First-principles data

Crystal	Space group	Case	Method	Remark	Result	experiment
ordered LiFeP$_{0.5}$As$_{0.5}$	P4mm, #99	C$_{P}$ defect, on 1 of 4 sublattice sites	DFT-PBE	-	cell parameter a 3.705 angstrom; unit cell dimension c 6.011 angstrom; average distance from the dopant site to its 4 nearest neighbors 1.877 angstrom; relative change in volume per atom -1.484 %	-
BiSb3Te6	Cm	neutral Sb interstitial, 30-atom cell, from the pure elements	DFT-r2SCAN	doubtful: it includes the strain energy of another functional's geometry	E$_{f}$ 2.17 eV	-
Cd3SeTe2	P3m1	neutral Cd-on-Se antisite, 24-atom cell, from the pure elements	PBE+D3	doubtful: it includes the strain energy of another functional's geometry	E$_{f}$ 3.27 eV	-
IrCo$_{2}$CuAl$_{4}$ intermetallic	R$\bar{3}$m, #166	Fe$_{Cu}$ defect, on 1 of 4 sublattice sites	DFT-PBEsol	-	DOS within ~0.4 eV of E$_{F}$ 0.445 states/eV per atom	-
ordered InP$_{0.25}$As$_{0.75}$	R3m, #160	-	BLYP	-	calculated occupied-unoccupied gap 0.000 eV	-
TiVGe2Si2	F222	-	DFT-PBE	-	atomic volume 14.4 Å^3/atom	-
RhTe	P63/mmc	neutral Rh vacancy, 32-atom cell, Rh-rich	PET-MAD-S 1.6 (machine-learned potential)	-	E$_{f}$ -0.25 eV	-
rocksalt rubidium hydride(110) slab	Fm$\bar{3}$m, #225	12.6 Å thick film	HSE06@PBE	-	EA 0.76 eV	-
CoCu intermetallic	P$\bar{6}$m2, #187	-	DFT-PBEsol	-	cell parameter a 2.454 angstrom; unit cell dimension c 4.175 angstrom; crystal density 9.339 g/cm³; average nearest-neighbour interatomic distance 2.454 angstrom; minimum atomic pair distance r$_{min}$ 2.454 angstrom	-
cubic indium phosphide(110) slab	F$\bar{4}$3m, #216	16.6 Å thick film	DFT-PBE	doubtful: it includes the strain energy of another functional's geometry	surface energy γ 0.58 J/m^2	surface energy = 0.86 J/m² (single crystal, (110) face, indentation bend fracture)
K$_{2}$H$_{4}$PN	Pm, #6	-	DFT-PBE	-	crystal density 1.397 g/cm³; average nearest-neighbour interatomic distance 1.632 angstrom; cell parameter a 5.723 angstrom; lattice parameter b 4.336 angstrom; unit cell dimension c 6.133 angstrom; lattice parameter β (conventional cell) 96.39 °	-
Ga$_{3}$SbAs$_{2}$(11$\bar{2}$0) slab	P3m1, #156	10.4 Å thick film	PET-MAD-S 1.6 (machine-learned potential)	-	surface energy γ 0.59 J/m^2	-